DFT results

r2SCAN+U ΔSCF, scaled to measurement predicts that Ba5(BO3)3Br (Pnma) has an estimated position of the lowest-energy 4f–5d absorption of trivalent cerium of 3.60 eV.

r2SCAN+rVV10 gives the Cs2LiAlAsP(001) surface (C2/m) an ionization potential (semilocal DFT) of 1.39 eV and a χ (semilocal DFT) of -0.33 eV.